DFT results

[optB86b-vdW on r2SCAN geometries] dimolybdenum nitride (Mo₂N) (No. 141), point defect Sc_Mo (remark: not checked against measurements; the host's order may not be its lowest; the perfect host can distort, which makes this less sure; may not be converged with the cell's size): heat of solution of scandium (references: bulk Sc and bulk Mo) = -2.38 eV
[r2SCAN] diniobium nitride (Nb₂N) (No. 162), point defect Irᵢ (remark: not checked against measurements; a lower, disordered structure isn't counted): solution energy of Ir relative to bulk Ir = 5.86 eV
[RPBE on r2SCAN geometries] rhodium aluminide (RhAl) (No. 221), point defect Cd_Rh (remark: not checked against measurements; may not be converged with the cell's size): heat of solution of cadmium (references: bulk Cd and bulk Rh) = 3.74 eV
[PBEsol on r2SCAN geometries] an extra Li atom in amorphous TeO2, charge +1, Fermi level at mid-gap, mean over cells' lowest sites (remark: not checked against measurements; a learned potential made the glass): solution energy relative to bulk Li = -2.80 eV, solution energy referenced to the isolated Li atom = -4.48 eV
[r2SCAN] Ta₄N₃ (No. 139), V_N–F complex, lowest-energy N site, F coordinated by 5 Ta and 4 N, vacancy formation energy included, F from HF releasing H₂, N referenced to the pure element (remark: not checked against measurements): heat of solution without zero-point correction = 3.65 eV, ZPE-corrected solution energy = 3.60 eV
[PBEsol on r2SCAN geometries] Ta4N5 (I4/m), interstitial Sc (remark: not checked against measurements): solution energy of Sc relative to bulk Sc = -1.91 eV
[optB86b-vdW on r2SCAN geometries] hafnium (Hf) (No. 194), point defect Crᵢ (remark: not checked against measurements): solution energy of Cr relative to bulk Cr = 2.58 eV
[PBEsol on r2SCAN geometries] nickel monoaluminide (NiAl) (No. 221), point defect Bi_Ni (remark: not checked against measurements; may not be converged with the cell's size): heat of solution of bismuth (references: bulk Bi and bulk Ni) = 5.22 eV
[PBEsol on r2SCAN geometries] trimolybdenum silicide (Mo₃Si) (No. 223), point defect Ti_Mo (remark: not checked against measurements): heat of solution of titanium (references: bulk Ti and bulk Mo) = -0.91 eV
[PBEsol on r2SCAN geometries] trinickel silicide (Ni₃Si) (No. 221), point defect Fe_Ni (remark: not checked against measurements): heat of solution of iron (references: bulk Fe and bulk Ni) = 0.61 eV
[PBEsol on r2SCAN geometries] tantalum disilicide (TaSi₂) (No. 180), point defect Fe_Ta (remark: not checked against measurements): heat of solution of iron (references: bulk Fe and bulk Ta) = 1.60 eV
[r2SCAN] titanium diboride (TiB₂) (No. 191), point defect Geᵢ (remark: not checked against measurements; may not be converged with the cell's size; it pushes an atom of B off its site): solution energy of Ge relative to bulk Ge = 9.87 eV
[r2SCAN] titanium disilicide (TiSi₂) (No. 63), point defect Zn_Ti, chemical-potential range limited by precipitation of the pure elements or by vacancies forming spontaneously, without other compounds as competing phases (remark: not checked against measurements): Zn impurity formation energy in the Ti-rich limit, referenced to bulk Zn = 4.09 eV, Zn impurity formation energy in the Si-rich limit, referenced to bulk Zn = 2.68 eV
[RPBE on r2SCAN geometries] W2C (P-31m), Zr on W's site, rich limits set by the pure elements or spontaneous vacancies, ignoring other compounds (remark: not checked against measurements): Zr impurity formation energy in the W-rich limit, referenced to bulk Zr = -1.25 eV, Zr impurity formation energy in the C-rich limit, referenced to bulk Zr = -1.30 eV
[DD-PBE0 on r2SCAN geometries] Ga interstitial in a-La₂Si₂O₇, charge state +3, EF at midgap, averaged over the lowest-energy site of each cell (remark: not checked against measurements; a learned potential made the glass): solution energy referenced to the isolated Ga atom = -3.90 eV
[RPBE on r2SCAN geometries] molybdenum monocarbide (MoC) (No. 187), point defect Znᵢ (remark: not checked against measurements): solution energy of Zn relative to bulk Zn = 6.75 eV
[optB86b-vdW on r2SCAN geometries] zirconium disilicide (ZrSi₂) (No. 63), point defect In_Zr, chemical-potential range limited by precipitation of the pure elements or by vacancies forming spontaneously, without other compounds as competing phases (remark: not checked against measurements): In impurity formation energy in the Zr-rich limit, referenced to bulk In = 5.07 eV, In impurity formation energy in the Si-rich limit, referenced to bulk In = 3.06 eV
[PBEsol on r2SCAN geometries] an extra Bi atom in amorphous Ti37Al27C36, relaxed from the largest voids, mean over sites (remark: not checked against measurements; a learned potential made the glass; an estimate, as the glass settled further at some sites): solution energy relative to bulk Bi = 1.79 eV
[PBEsol on r2SCAN geometries] Re (P63/mmc), Sn on Re's site (remark: not checked against measurements): solution energy of Sn relative to bulk Sn = 1.31 eV
[RPBE on r2SCAN geometries] HfN (Fm-3m), interstitial Pd (remark: not checked against measurements; it pushes an atom of N off its site): solution energy of Pd relative to bulk Pd = 8.17 eV
[optB86b-vdW on r2SCAN geometries] tungsten carbide (WC) (No. 187), point defect Ir_C (remark: not checked against measurements): defect formation energy of dissolved Ir, carbon chemical potential from diamond, Ir from its bulk = 7.98 eV
[r2SCAN] Sc interstitial in a-Si₂N₂O, charge state +1, EF at midgap, averaged over the lowest-energy site of each cell (remark: not checked against measurements; a learned potential made the glass; the guest binds to a flaw of the glass in some cells; the glass settled further in some cells): solution energy relative to bulk Sc = -2.04 eV, solution energy referenced to the isolated Sc atom = -6.05 eV
[r2SCAN] pentatitanium trisilicide (Ti₅Si₃) (No. 193), point defect Cdᵢ (remark: not checked against measurements; it pushes an atom of Si off its site): solution energy of Cd relative to bulk Cd = 2.52 eV
[RPBE on r2SCAN geometries] NiSi2 (Fm-3m), Pd on Si's site (remark: not checked against measurements; may not be converged with the cell's size): heat of solution of palladium (references: bulk Pd and bulk Si) = -0.75 eV